First-principles data

Au₃SnP₇(001) surface (P2₁/m, No. 11), 3 Au termination above 3 P, from the bulk band edges by r²SCAN -> electron affinity (EA) 4.5 eV
MgCd2ZnSe4 (I-4), F on Se's site by r²SCAN+rVV10 with HSE06 band edges -> (-/+) charge transition level above the VBM 1.75 eV, (-/+) charge transition level below the CBM 0.48 eV
TlSe-type indium monotelluride(110) surface, a half-occupied layer of In termination above Te by r²SCAN+rVV10 -> Δz of surface In (positive away from the slab center) -0.41 Å
CaB₄S₇ (Pmn2₁, No. 31), B_S center, site 4b at 0.24 0.84 0.51 by r²SCAN with HSE06 band edges (remark: further charges may be stable) -> zero-phonon line for electron capture in charge state +1 2.44 eV, lattice reorganization energy λ (e⁻ capture, initial q = +1) 1.36 eV, ⟨ħω⟩ (e⁻ capture, initial q = +1) 29 meV, S (Huang–Rhys, lower bound) for e⁻ capture at q = +1 47.5, classical NMP barrier (e⁻ capture, initial charge state +1) 0.21 eV, peak emission energy Eem for electron capture at charge +1 (if radiative) 1.07 eV
stibioclaudetite (SbAsO₃) (P2₁/c, No. 14), Cl_O center, site 4e at 0.02 0.59 0.67, in the growth that favours it most by r²SCAN+rVV10 with HSE06 band edges (remark: further charges may be stable) -> defect formation energy E^f for a mid-gap Fermi level 1.37 eV
orthorhombic copper cadmium germanium selenide, v_Cu center, in the growth that favours it most by r²SCAN with HSE06 band edges -> defect formation energy of the 0 charge state for EF at the valence band edge 0.63 eV, defect formation energy of the -1 charge state for EF at the valence band edge 0.68 eV
ordered zinc-blende Si₀.₅Ge₀.₅ (F4̄3m, No. 216), Naᵢ diffusion, +1 charge state by r²SCAN -> three-dimensional migration energy 1.10 eV
La₄Os₆O₁₉(100) surface (I23, No. 197), 2 O termination above O by r²SCAN -> site-projected magnetic moment of the outermost Os atoms 0.38 μ_B
Ho2Cu(SO4)2(TeO3)2 (P-1), (011) surface, ending in half a plane of O over half a plane of S2O2, O, half a plane of O and Ho, from the bulk band edges by r²SCAN (remark: 4f levels left out) -> electron affinity (EA) 7.0 eV
ordered Mg₀.₄Cd₀.₂Zn₀.₄Te(001) surface (I4̄m2, No. 119), a half-occupied layer of Cd termination above Te, from the bulk band edges by HSE06 -> electron affinity (EA) 3.2 eV
ordered Mg₀.₈Hg₀.₂S (R3m, No. 160), Hg_S center, site 3a at 0 0 0.95, in the growth that favours it most by r²SCAN with HSE06 band edges (remark: further charges may be stable) -> defect formation energy E^f for a mid-gap Fermi level 1.81 eV
ZrSnTe(001) surface (P4/nmm, No. 129), Te termination above Zr by r²SCAN -> γ_surf 0.4 J m-2
Mg₆GaGe₂(001) surface (Immm, No. 71), Mg₂Ge termination above Mg₂Ga by r²SCAN -> electron work function 4.1 eV
Y₅Si₃ (P6₃/mcm, No. 193), neutral v_Si center, Si-rich by r²SCAN -> formation enthalpy 3.2 eV
chalcopyrite Ga₀.₅Al₀.₅P, Mg_Al center, in the growth that favours it most by r²SCAN with HSE06 band edges -> defect formation energy E^f for a mid-gap Fermi level 0.63 eV
Ir₃Ge₇(110) surface (Im3̄m, No. 229), a half-occupied layer of Ge termination above IrGe by r²SCAN -> Δz of surface Ge (positive away from the slab center) -0.14 Å
SrAu2Si2 (I4/mmm), dilute Ga solute by r²SCAN (remark: it replaces Si; with a chemical potential of 0.0 eV for the replaced atom) -> heat of solution with respect to the pure elemental solute -0.19 eV
La2CuGaSe5 (Cmc21), Mg on Cu's site, in the growth that favours it most by r²SCAN+rVV10 with HSE06 band edges (remark: further charges may be stable) -> defect formation energy E^f for a mid-gap Fermi level -0.27 eV
Ge₀.₀₅₇Cd₀.₉₄₃Te (F4̄3m, No. 216), random solid solution by r²SCAN+rVV10 -> mean atomic volume 35 Å³/atom
Co₂NbSn(100) surface (Fm3̄m, No. 225), a half-occupied layer of Co termination above NbSn by r²SCAN -> electron work function 4.3 eV
K2TiO3 (Cmcm), F on O's site, site 8e at 0.37 0 0, in the growth that favours it most by r²SCAN with HSE06 band edges -> defect formation energy of the +1 charge state for EF at the valence band edge -3.04 eV, defect formation energy of the 0 charge state for EF at the valence band edge 1.22 eV, defect formation energy of the -1 charge state for EF at the valence band edge 7.22 eV
ZrPtGe (Pnma), dilute B solute on Ge's site by r²SCAN (remark: with a chemical potential of -0.78 eV for the replaced atom) -> heat of solution with respect to the pure elemental solute 0.21 eV
RbNa₂BO₃ (Pmmn, No. 59), Hᵢ center by r²SCAN with HSE06 band edges -> number of unpaired electrons (q = +1) 0.00, number of unpaired electrons (q = 0) 1, number of unpaired electrons (q = -1) 0.00
LaZn3As3 (Pnma), interstitial H by DD-RSH-CAM -> (0/+) charge transition level above the VBM 0.32 eV, donor ionization energy (0/+) 0.00 eV
quartz-type germanium dioxide, Y_Ge center by HSE06 (remark: Y_Ge can rearrange into a lower defect; the host may rearrange around Y_Ge(+2); a lower state of Y_Ge(+2) may be missing; shallow levels aren't counted) -> highest stable charge state q_max 2 e
BaZn₂F₆(101̄0) surface (P3̄1m, No. 162), a half-occupied layer of BaF₂ termination above Zn, from the bulk band edges by HSE06 -> ionization potential (IP) 9.0 eV
Li₆Ho(BO₃)₃ (P2₁/c, No. 14), F_O center, site 4e at 0.41 0.55 0.32 by r²SCAN with HSE06 band edges -> 0–0 transition energy for hole capture starting from charge state -1 4.77 eV, relaxation energy for hole capture in charge state -1 2.05 eV, mean phonon energy of the q → q + 1 hole-capture transition with q = -1 86 meV, lower-bound estimate of the Huang–Rhys parameter S for hole trapping in charge state -1 23.9, crossing-point barrier for nonradiative multiphonon hole capture by the center in charge state -1 0.90 eV, Eem (radiative h⁺ capture, initial charge -1) 2.72 eV
ordered Cd₀.₂Zn₀.₈Se₀.₈S₀.₂ (Imm2, No. 44), excess electron self-trapped as a small polaron by r²SCAN (remark: no self-trapped carrier was found) -> EST 0.00 eV
spodumene (LiAlSi₂O₆), Al_Si center by r²SCAN with HSE06 band edges -> 300 K emission peak width (FWHM) for capture of a CBM electron by the 0 charge state 0.82 eV
MgGeP2 (I-42d), (101) surface, ending in half a plane of P over Mg, from the bulk band edges by r²SCAN -> electron affinity (EA) 3.1 eV
Ba3GeO (Pnma), (010) surface, ending in half a plane of Ba over O, from the bulk band edges by HSE06 -> electron affinity (EA) 1.1 eV
brownmillerite Sr2In2O5 (Ima2), O vacancy, site 8c at 0.02 0.74 0.24, in the growth that favours it most by r²SCAN with HSE06 band edges -> defect formation energy of the +2 charge state for EF at the valence band edge -2.51 eV